Calculated properties

DFT (r2SCAN) run on FrIn(SeO₄)₂ (P3̄) finished: electron DOS effective mass = 0.58 m_e, effective density of states at the conduction band edge at 300 K = 1.1e+19 cm⁻³, spacing of the two lowest CBs = 1.53 eV, m_h = 4.8 m_e, m_h* (DOS) = 8.3 m_e, N_v at 300 K = 6e+20 cm⁻³
DFT (r2SCAN) run on PbPaF6 (Fm-3m) finished: Pa atomic magnetic moment μ(Pa) = 0.80 Bohr magnetons
r2SCAN+rVV10 run on PtSnSe4 (P2/m) finished: in-plane electron effective mass = 0.77 m_e, electron DOS effective mass = 2.0 m_e, effective density of states at the conduction band edge at 300 K = 7.3e+19 cm⁻³, spacing of the two lowest CBs = 0.37 eV, m_h = 0.46 m_e, effective hole mass in the layer plane = 1.3 m_e
DFT (r2SCAN) run on CaPd₃Si₂ (P6/mmm) finished: DOS at the Fermi level = 0.45 per eV per atom